DFT results

With r²SCAN, we obtain for a Zn atom (bonded to 4 O; 3.35 Å from the defect) at an O vacancy holding one H (charge +1; as H on metal; the missing O was bonded to 1 In, 1 Ga and 1 Zn; nearest metals Ga at 1.5 Å, Zn at 2.4 Å, In at 3.3 Å, Zn at 3.4 Å and Zn at 3.4 Å) in low-density a-InGaZnO4 model with ρ = 5.24 g·cm⁻³ (remark: not checked against measurements; a learned potential made the glass; without the cell's charged background, about 0.2 eV higher per unit of positive charge; with the core hole its sign may differ) an initial-state contribution to the Zn 1s binding energy shift from the average over Zn atoms in the defect-free film of 0.34 eV and an initial-state ΔBE(Zn 1s) vs. the same atom without the defect of 0.28 eV.